*SiHF → *SiH + *F over Mo(111) by r2SCAN+rVV10//rev-vdW-DF2 (remark: not checked against measurements) => reaction energy at infinite separation of the adsorbed species -0.30 eV
amorphous InGaZnO4, O atom (bonded to 1 In, 2 Ga and 1 Zn; 3.17 Å from the defect) at an O vacancy holding one H (charge -1; as H on metal; the missing O was bonded to 1 In, 1 Ga and 2 Zn; nearest metals Ga at 1.7 Å, Zn at 2.0 Å, Zn at 2.4 Å, In at 3.1 Å and Ga at 3.2 Å) by r2SCAN (remark: not checked against measurements; a learned potential made the glass; it may ionize in a larger cell; metals trap two of the electrons, and in HSE06 such forms are almost never as stable as charge +1; without the cell's charged background, about 0.2 eV higher per unit of positive charge; with the core hole its sign may differ) => initial-state oxygen 1s core-electron binding energy minus its mean value in the film without defects 0.73 eV, ΔEB(O 1s, initial state) with respect to the same site in the defect-free cell 0.28 eV
β-Ga2O3 [C2/m], vacancy of O next to a vacancy of O, on the O site with 3 Ga neighbours at a mean 1.91 Å and the O site with 3 Ga neighbours at a mean 1.87 Å, net spin 0 μB at charge +2 and 1 μB at charge +1 by HSE06 (remark: one charge is never the lowest (negative U); the host also self-traps holes; such energies were too low in their lab check) => Eem for hole capture at q = +1 (vertical, if radiative) 2.16 eV
the aqueous equilibrium [Sn(HO2)(OH)5]²⁻ + H2O2 ⇌ [Sn(HO2)2(OH)4]²⁻ + H2O, ligand, in any protonation state: peroxide by ωB97M-V/SMD//B3LYP-D4 with 12 explicit outer waters (remark: not checked against measurements, and ωB97M-V/SMD's mean absolute error on binding constants is 1.8 log units) => decadic logarithm of Keq at 25 °C 0.1, standard Gibbs free energy of reaction at 25 °C -0.4 kJ/mol
B2 PdCu [Pm3̄m], r²SCAN geometry by PBEsol => Fermi velocity averaged over the Fermi surface 6.33 ×10⁵ m/s
In segregated at the Σ3 (111)[11̄0] symmetric tilt grain boundary in fcc Cu, area per solute atom of 0.66 nm² by r2SCAN (remark: only its sign was checked against measurements) => Rice-Wang ΔW_sep per solute, most favorable free-surface site on either side of the fracture (< 0 embrittling) -1.25 eV, W_sep(segregated) − W_sep(clean), solute at the lowest-energy site on either fracture surface -0.30 J/m^2
c-boron nitride, sodium-for-boron substitution, q = +1, 3 unpaired spins by PBEsol (remark: its small supercell probably lowers the symmetry; from a small supercell, whose images affect the defect strongly) => radial distance R of the 3 nearest N atoms from Na 1.90 Å, harmonic sodium–nitrogen stretch constant for the 3 closest nitrogen atoms 15.2 eV/Å², distance between Na and its 4th closest N neighbour 1.91 Å, Na–N stretching force constant for the 4th nearest N atom 13.8 eV/Å²
polar orthorhombic (Pca21) Hf0.5Zr0.5O2 with Zn on 3.12% of the cation sites and compensating vacancies on 1.56% of the O sites, (111) film at 0% biaxial strain, one quasi-random Zr16Hf15ZnO63 cell by LDA (remark: not checked against measurements) => mean static dielectric constant at fixed strain 23.1, out-of-plane static dielectric constant at fixed strain 23.1, direction-averaged optical permittivity 5.29, static relative permittivity εr along the long axis a at constant strain 20.0, constant-strain static dielectric constant, b-axis component 24.8, static dielectric tensor component ε33 at fixed strain, with 3 along the polar axis c 24.3
cristobalite-like germanium(IV) selenide [I4̄2d], carbon-for-selenium substitution by r2SCAN+rVV10 with HSE06 band edges => no-phonon line energy for hole trapping by the defect in charge state -2 1.48 eV, lattice relaxation energy for hole capture by the -2 charge state 0.31 eV, average vibrational quantum for hole capture by a center of charge -2 30 meV, HR factor S, lower limit (h⁺ capture, charge state -2) 10.2, classical NMP hole-capture barrier (initial charge state -2) 1.11 eV, PL FWHM (300 K, hole capture, initial charge -2) 0.31 eV
titanium-doped ZrO₂ in the polar Pca2_1 phase, Ti on 6.25% of cation sites, (111) film, -3% biaxial strain, Zr₃₀Ti₂O₆₄ SQS cell, homogeneous polarization switching via the tetragonal phase by PBEsol (remark: not checked against measurements) => polarization reversal barrier 21.6 meV per formula unit, energy of the switched state relative to the initial state, with the dopant sites unchanged -4.2 meV per formula unit, spontaneous polarization Ps (half the switched charge along c) 59.6 μC/cm²
Si(111), with one F on each top Si atom, etch step (*Si)SiF3 + F(g) → *Si• + SiF4(g) (F• breaking the last Si-Si back bond; once the site has reacted with 2 F2), 1.15 nm² cell by RPBE//r2SCAN+rVV10 (remark: not checked against measurements; an adsorbed atom starts beneath the surface; its electronic state is in doubt) => energy of the adsorbed products relative to the separated reactants, before desorption -5.16 eV, energy of the desorbed gaseous product relative to its adsorbed state -0.31 eV
Si (Fd-3m) substitutionally doped with 1.5×10²¹ cm⁻³ Sn (3.12 at.%), neutral dopants on a regular lattice, r2SCAN cell of the dopant-free crystal, SOC off by LAK on r2SCAN geometries (remark: not checked against measurements) => number of delocalized host-band carriers per dopant atom 0.00